DFT results

formula & space group & system & method & remark & result \\
\hline
(0001) face of 4H-SiC with a single OH on every outermost silicon & - & MoF6 adsorbed, cell footprint 0.98 nm² & transition-state theory on HSE06-D3(BJ)//r²SCAN+rVV10 & not checked against measurements; an electron probably moves on adsorption; its electronic state is in doubt; on the hexagonally stacked one of this polytype's two terraces & log10(k_des/s⁻¹) for molecular desorption at 150 °C 12.7 \\
AlSc & Pm-3m, No. 221 & point defect O_i & PBEsol + defect scattering theory & not checked against measurements & specific residual resistivity (dilute limit) 10.7 μΩ cm per at.% \\
gaseous Mg(SiH3)Cl⁻ & - & doublet, anion of: chloro(silyl)magnesium & ωB97X-D3(BJ) & - & charge on the Mg atom from Hirshfeld population analysis (HPA) -0.01 e; Hirshfeld (stockholder) charge q on the silyl ligand -0.49 e; charge on the Cl atom from Hirshfeld population analysis (HPA) -0.50 e; spin population (Hirshfeld) of the magnesium atom 0.80; Hirshfeld spin on the silyl ligand 0.15; spin population (Hirshfeld) of the chlorine atom 0.05 \\
aqueous equilibrium [Zn(C6H5O7)(H2O)3]⁻ ⇌ [Zn(C6H5O7)(OH)(H2O)]²⁻ + H2O + H⁺ & - & ligand, in any protonation state: citrate & PBE0-D3(BJ)/SMD//B3LYP-D4 with 12 explicit outer waters & the same calculation in ωB97M-V/SMD missed its lab check; the method's mean absolute error on like measurements is 2.2 log units & acid dissociation exponent at 25 °C 11.5 \\
junction of two C11b-phase WSi2(110) electrodes with interfacial O at an areal density of 2.8 atoms nm⁻² & - & bottom-to-top order, close-packed directions parallel & GGA-PBEsol & the same calculation in r2SCAN missed its lab check; an idealized interface; a lower structure may exist & work of separation at the weakest cut 3.68 J m-2 \\
a-HfO2 with an OH site density of 6.7 sites/nm² & - & reaction O-H* + SiMe2(tBu)(NMe2) → O-SiMe2(tBu)* + HNMe2 (SiMe2(tBu)(NMe2) = (tert-butyl)(dimethylamino)dimethylsilane), 10 Pa gas pressure, 1.19 nm² cell & transition-state theory on ωB97M-V//r²SCAN+rVV10 & r2SCAN+rVV10 missed its lab check on sticking probabilities; one patch of a glass that a learned potential made & Arrhenius activation energy at 250 °C, relative to the adsorbed state 1.38 eV; common logarithm of the forward reaction rate coefficient (per second, from the adsorbed state) at 250 °C -2.3; log kb (base 10, backward reaction, s⁻¹) at 250 °C -4.7; log10 of the fraction of impinging molecules that react at 250 °C -10.9 \\
adsorbed CHCHC on Rh(111) with preadsorbed N at 4.0 atoms/nm² & - & 1.01 nm² of surface per periodic cell & r²SCAN+rVV10//rev-vdW-DF2 & the same calculation in rev-vdW-DF2 missed its lab check on clean surfaces; the slab's lower magnetic state isn't used & E_f (vs. CH4(g), H2(g)) 3.76 eV; change in E_ads with respect to the pristine surface (positive = less strongly bound) 0.43 eV \\
single silicon atom adsorbed on the Pd/Si-terminated (11-21) face of Pd2Si in the Fe2P structure & - & surface atoms displaced to the lowest-energy structure found in the as-cut cell & RPBE & not checked against measurements; the crystal distorts easily, so it may depend on the cell & effective formation energy (stoichiometric bulk reference, 300 °C) 0.74 eV \\
bulk SiGe (F-43m) in which 0.926% of the silicon sites are occupied by antimony (impurity density 2.2×10²⁰ cm⁻³) & - & long-range-ordered alloy, regularly spaced neutral dopants, constrained to the pristine r2SCAN cell, no SO coupling & LAK on r²SCAN geometries & not checked against measurements & ΔE_VBM (doped minus undoped, host cores aligned) -0.012 eV; retained spectral weight at the valence band maximum (VBM) 100 %; Sb contribution to the valence band maximum 0.7 %; ΔE_CBM (doped minus undoped, host cores aligned) -0.023 eV; unfolded spectral weight of the conduction band minimum 99 %; projection of the CBM state onto Sb 1.9 % \\
the gas-phase reaction CoCp(CO)2 → Co(CO)2 + Cp & - & - & r²SCAN-D4//PBE0-D3(BJ) & not checked against measurements & ΔH_298K of reaction 367.7 kJ mol⁻¹ \\
indium bismuthide (InBi) & P4/nmm, No. 129 & r2SCAN-relaxed structure & r²SCAN + spin-orbit coupling & without dispersion, so weakly bound layers or chains may lie too far apart & specific Sharvin conductance, (001) plane 0.0509 ×10¹⁵ S/m²; specific Sharvin conductance, (100) plane 0.0722 ×10¹⁵ S/m²; specific Sharvin conductance, (110) plane 0.0798 ×10¹⁵ S/m²; specific Sharvin conductance, (101) plane 0.0659 ×10¹⁵ S/m²; specific Sharvin conductance, (111) plane 0.0739 ×10¹⁵ S/m² \\
MoS2 monolayer on a polar CuGaP2Se6 monolayer & - & 2x2 on 1x1, misfit strain in the polar layer, its P away from MoS2, Cu-free side at the interface & HSE06-D3(BJ) on r²SCAN+rVV10 geometries & not checked against measurements & vacuum-to-vacuum electrostatic potential step (top minus bottom) -0.387 V \\